## gas-phase reaction Al(C2H5)2(EtCp) → AlH(C2H5)(EtCp) + C2H4
ωB97M(2)//PBE0-D3(BJ) results
remark: the same calculation in ωB97M-V missed its lab check on main-group barriers
ΔH‡_298 (single step): 167.8 kJ/mol

## bare C54-TiSi2(001), Cl atom (bonded to Si) of intact adsorbed SiHCl3, coverage 0.64 per nm²
RPBE ΔSCF on r2SCAN+rVV10 geometries results
remark: not checked against measurements; the thin slab distorts; the surface is metastable, as it has a lower form; at best metastable, as a reacted form is lower; a charge-transfer final state, so the main line may lie higher
Cl 2p3/2 binding energy shift relative to Cl bonded to Si in gas-phase SiHCl₃ (work function of the adsorbate-free surface added): -1.83 eV

## oxidation of GeH(SiH₃)(OH)–SiH₃ (SiGe model cluster) at the Ge–Si bond by CH3COOOH(aq), 3 further explicit waters, etchant at 1 mol/L, multistep oxidation
ωB97M-V/SMD//B3LYP-D4 results
remark: this method missed its lab check; ωB97M-V's barriers for Ge and SiGe are far above those from measured etch rates
effective activation Gibbs energy at 25 °C (maximum rise above the lowest preceding minimum, reactants included): 76.2 kJ/mol
log10 of the Eyring rate constant per bond (s⁻¹) at 25 °C and 1 M etchant: -0.6
per-bond log_10(k_TST/L mol⁻¹ s⁻¹) at 25 °C in the dilute limit: -0.6

## amorphous In-Ga-Zn oxide (In:Ga:Zn = 2:3:1), 12 O atoms (those within 4 Å of the defect) at an O vacancy (charge +2; the missing O was bonded to 1 In and 2 Ga; nearest metals In at 2.1 Å, Ga at 2.3 Å, Ga at 2.5 Å, Ga at 2.6 Å and Ga at 3.5 Å)
r2SCAN meta-GGA results
remark: not checked against measurements; a learned potential made the glass; without the cell's charged background, about 0.2 eV higher per unit of positive charge
initial-state contribution to the mean oxygen 1s binding-energy shift from the same atoms in the absence of the defect: -0.11 eV

## wurtzite ZnO [P63mc], Si on Zn's site next to a vacancy of Zn, charge +2, spin 1, about Cs symmetry
HSE06 hybrid DFT results
combined contribution of all oxygen atoms to the net spin magnetisation: 1.96 electrons
combined contribution of all silicon atoms to the net spin magnetisation: 0.00 electrons
combined contribution of all zinc atoms to the net spin magnetisation: 0.04 electrons

## adlayer of Cp on Al-terminated γ-TiAl(110), 1.83 nm² cell
rev-vdW-DF2 results
work function of the adsorbate-covered surface at 3.8 per nm²: 4.18 eV
average QTAIM (Bader) charge per adsorbate at 3.8 nm⁻²: -0.75 e
work function of the adsorbate-covered surface at 4.4 per nm²: 4.16 eV
average QTAIM (Bader) charge per adsorbate at 4.4 nm⁻²: -0.75 e

## hydroxylated m-HfO₂(-111), OH_t = 2.3 nm⁻² and OH_br = 2.3 nm⁻² (t = terminal, br = bridging), reaction O-H* + Hf(NEt2)4 → O-Hf(NEt2)3* + HNEt2 (first ligand exchange), 1.31 nm² cell
r2SCAN+rVV10 results
remark: this method missed its lab check on barriers; crowded by its periodic images; includes a rearrangement after desorption
overall kinetic barrier for reaction and desorption (largest cumulative climb between any state and a later one): 0.02 eV

## N on W's site in free-standing monolayer WSi2N4
HSE06 hybrid DFT results
remark: such values missed their lab check
ε(0/1+) − E_v: 0.29 eV
E_c − ε(0/1+): 2.35 eV
Fermi-level position of the +1/0 charge-state transition, with the vacuum level as zero: -5.19 eV
ε(1-/0) − E_v: 1.23 eV
E_c − ε(1-/0): 1.41 eV
Fermi-level position of the 0/-1 charge-state transition, with the vacuum level as zero: -4.25 eV

## clean Si(001)-(2×1) surface, band of the bend of SiH bonded to three Si (2 modes per cell) at the reacting site after the step PH3(g) → PH2* + H* (at the two atoms of one dimer (bare Si and bare Si)), 2.4 nm² cell
rev-vdW-DF2 results
remark: the product may have lower forms
harmonic vibrational frequency (intensity-weighted average): 595 1/cm

## AlN, Ge(N) center, net spin 0 μB at charge +5 and 1 μB at charge +4
DD-r2SCAN results
remark: one charge is never the lowest (negative U); an unsure charge correction
ΔQ in the one-dimensional configuration coordinate diagram (+5/+4): 8.71 amu^½ Å
maximum atomic displacement between charge states +5 and +4: 0.85 Å

## gaseous CHF2CHF, name: 1,2,2-trifluoroethyl radical
ωB97M-V without VV10//ωB97X-D3(BJ) results
μ_tot: 1.08 D

## isolated neutral Ti–Fe diatomic system, lowest electronic state found, relative to the separate atoms
scalar-relativistic LDA results
remark: not checked against measurements
interatomic potential at 0.2 Å: 10625.9 eV
interatomic potential at 0.25 Å: 6512.4 eV
interatomic potential at 0.3 Å: 4163.3 eV
interatomic potential at 0.35 Å: 2789.0 eV
interatomic potential at 0.4 Å: 1956.4 eV
interatomic potential at 0.45 Å: 1425.1 eV

## MoO₂Br₂ on B-precovered Mo(110) (23.2 B/nm²), 1.12 nm² cell
rev-vdW-DF2 results
remark: this method missed its lab check on clean surfaces
ΔE_ads (negative for stable adsorption): -0.53 eV

## interstitial Ge in a-SiCN:H with 39 at.% H, Fermi level at mid-gap
HSE06 on r2SCAN geometries results
remark: not checked against measurements; the glass is a bond-switching model; no lower charge was tried
stable charge state q: 0.00 e

## sphalerite-type AlN with La occupying 8.33% of the cation sublattice, stress-free, one quasi-random Al44La4N48 cell
DFT-LDA results
remark: not checked against measurements
total energy difference with respect to the wurtzite phase: 41.5 meV per formula unit

## monoclinic (P21/c) HfO2 with La on 12.5% of the cation sites and compensating vacancies on 3.12% of the O sites, with the dopants clustered on neighbouring sites, stress-free, Hf28La4O62 cell
r2SCAN+rVV10 results
mean static relative permittivity at constant strain: 20.9
lowest principal clamped static permittivity ε^S: 17.4
intermediate principal static dielectric constant at constant strain: 21.0
largest principal static dielectric constant at fixed strain: 24.3